ScMg3Rh4 [R-3m]
functional: r2SCAN meta-GGA
mean atoms-in-molecules (AIM) charge on Sc: 1.56 e
mean atoms-in-molecules (AIM) charge on Mg: 1.58 e
mean atoms-in-molecules (AIM) charge on Rh: -1.58 e

Cs2SnP2Se6 [P21/c]
functional: r2SCAN+rVV10
mean atoms-in-molecules (AIM) charge on Cs: 0.82 e
mean atoms-in-molecules (AIM) charge on Sn: 0.91 e
mean atoms-in-molecules (AIM) charge on P: 0.44 e
mean atoms-in-molecules (AIM) charge on Se: -0.57 e

C14H20BClFeOSn [P-1]
functional: r2SCAN+rVV10
mean atoms-in-molecules (AIM) charge on Cl: -0.70 e

Al6Zn2Ca [#123]
functional: r2SCAN meta-GGA
mean atoms-in-molecules (AIM) charge on Ca: 1.37 e
mean atoms-in-molecules (AIM) charge on Zn: -1.23 e
mean atoms-in-molecules (AIM) charge on Al: 0.18 e

Au3IrBa8 [#21]
functional: r2SCAN meta-GGA
mean atoms-in-molecules (AIM) charge on Ba: 0.86 e
mean atoms-in-molecules (AIM) charge on Ir: -2.06 e
mean atoms-in-molecules (AIM) charge on Au: -1.60 e

C7H16N2O4S [#2]
functional: r2SCAN+rVV10
mean atoms-in-molecules (AIM) charge on C: 0.33 e
mean atoms-in-molecules (AIM) charge on H: 0.13 e
mean atoms-in-molecules (AIM) charge on O: -1.36 e
mean atoms-in-molecules (AIM) charge on N: -1.12 e
mean atoms-in-molecules (AIM) charge on S: 3.30 e

Zn2Mg5 [#15]
functional: r2SCAN meta-GGA
mean atoms-in-molecules (AIM) charge on Mg: 1.32 e
mean atoms-in-molecules (AIM) charge on Zn: -3.30 e

FeZr4Se8 [C2/m]
functional: r2SCAN meta-GGA
mean atoms-in-molecules (AIM) charge on Fe: 0.83 e
mean atoms-in-molecules (AIM) charge on Zr: 1.93 e
mean atoms-in-molecules (AIM) charge on Se: -1.07 e